C12H6CdF2N2O4 (#15); r2SCAN+rVV10; highest phonon frequency: 3248 cm-1